Task: estimate the DFT (PBEsol) result for Rh_Hf (q = 0) in cubic intermetallic HfRhNiSn in F-43m (32-atom supercell, referenced to the pure elements).
Answer: formation energy 2.0 eV

Q: What does DFT (PBEsol) give for Ge_C in tetragonal YC2 in I4/mmm (site fraction 1/16)?
A: The substitutional energy is 1.7 eV.

Q: What does hybrid DFT (HSE06) give for O_N (next to 3 Al and 1 Sc) in hexagonal scandium gallium aluminum nitride (ScGaAlN3) in P63mc (site fraction 1/18)?
A: The calculated max. energy gap near EF is 3.329 eV and the calculated HOMO-LUMO energy gap ΔEHL is 0.000 eV.

Q: What does PET-OMat-S (machine-learned potential) give for Pd_Ni (q = 0) in tetragonal intermetallic Pd3Ni in P4/mmm (supercell size: 32 atoms, chemical potential limit: Pd-rich)?
A: The formation energy is 0.2 eV.

Task: estimate the HISS result for the (110) surface of Ga2NP in Pmc21 (6.1 Å film).
Answer: ionization energy 6.3 eV

Q: What does r2SCAN+SOC give for hexagonal intermetallic Zr2TiAl3 in P63/mmc?
A: The electronic density of states near the Fermi level (within about 0.4 eV) is 0.858 states/eV per atom.

Task: estimate the HISS result for the (0 1 0) surface plane of monoclinic zirconium platinum germanide (Zr2PtGe) in P21/m (7.8 Å thick) (remark: doubtful: it includes the strain energy of another functional's geometry).
Answer: γ_surf 2.0 J/m²

Q: What does hybrid DFT (HSE06) give for Sc_Ti in trigonal TiSn3SSe7 in P3m1 (site fraction 1/4) (remark: doubtful: it includes the strain energy of another functional's geometry)?
A: The substitutional energy is -0.6 eV.

Task: estimate the DFT (PBEsol) result for hexagonal intermetallic MgNi2In in P63/mmc.
Answer: lowest zone-center optical phonon frequency (negative if imaginary) 88.45 cm⁻¹

Task: estimate the hybrid DFT (HSE06) result for the (1 0 0) surface plane of tetragonal barium copper phosphide (BaCu2P2) in P4/nmm (4.2 Å thick).
Answer: E_vac − EF 3.3 eV

Q: What does WC give for the tetragonal intermetallic MgY5Sc4(1 1 0) surface in P4/mmm (9.7 Å thick) (remark: doubtful: it includes the strain energy of another functional's geometry)?
A: The γ_surf is 1.2 J/m².

Q: What does MVS give for Hf_La (next to 12 Ge) in hexagonal lanthanum iridium germanide (La2IrGe3) in P6/mmm (site fraction 1/8)?
A: The electronic density of states near the Fermi level (within about 0.4 eV) is 0.377 states/eV per atom.

Q: What does MACE-MPA-0 (machine-learned potential) give for cubic nickel gallium nitride (Ni6Ga2N) in Fm-3m?
A: The Poisson's ratio (Voigt–Reuss–Hill average) is 0.368, the aggregate compressional wave velocity VP is 5.215 km s⁻¹, the vt (polycrystal) is 2.384 km s⁻¹ and the ΘD (elastic) is 359.2 K.

Task: estimate the HISS+SOC result for the orthorhombic Ba2MgAsSb(1 0 0) surface in Cmc21 (4.7 Å thick).
Answer: ionization energy 2.8 eV

Task: estimate the PET-OMat-S (machine-learned potential) result for Nb2CrMo3 in R-3m.
Answer: B0 209 GPa

Task: estimate the DFT (r2SCAN) result for the (10-10) surface plane of rhombohedral zinc hafnium nitride (ZnHfN2) in R-3m (9.5 Å thick).
Answer: E_vac − EF 4.6 eV

Q: What does PBEsol+DMFT give for tetragonal intermetallic Cr2Rh3Zn in P4/mmm?
A: The calculated band gap is 0.0 eV.

Q: What does DFT (r2SCAN) give for Al substituting for Ga in SrGaSiH in P3m1 (1 in 9) (remark: doubtful)?
A: The mean nearest-neighbor distance dNN of the dopant site is 1.731 Å.

Q: What does DFT (PBEsol) give for S_As in tetragonal barium copper arsenide (BaCuAs) in I41md (site fraction 1/10)?
A: The substitutional energy is -0.6 eV.

Task: estimate the HSE06+D3(BJ) result for C_i (q = 0) in tetragonal titanium telluride (TiTe) in P4/nmm (32 atoms/cell).
Answer: electronic density of states near the Fermi level (within about 0.4 eV) 0.491 states/eV per atom

Task: estimate the optB88-vdW result for the hexagonal Hf4AlC2Te(11-20) surface in P-6m2 (6.7 Å thick).
Answer: electronic density of states near the Fermi level (within about 0.2 eV) 0.668 states/eV per atom

Task: estimate the DFT (PBEsol) result for Mn_Mg in hexagonal intermetallic Mg3Y2Cu in P63/mmc (5.56% Mn doping).
Answer: electronic density of states near the Fermi level (within about 0.4 eV) 1.009 states/eV per atom, spin polarization around the Fermi energy -6.28 %, total spin moment ms of the cell 2.411 Bohr magnetons and maximum local spin moment 3.361 Bohr magnetons

Q: What does OFR2 give for Ge_Sn (10-fold site) in rhombohedral intermetallic Au7In6Sn2 in R3 (site fraction 1/4)?
A: The electronic density of states near the Fermi level (within about 0.4 eV) is 0.374 states/eV per atom.

Q: What does MACE-MPA-0 (machine-learned potential) give for the (001) surface of rutile VO2 in P42/mnm (7.0 Å film)?
A: The γ_surf is 1.4 J/m².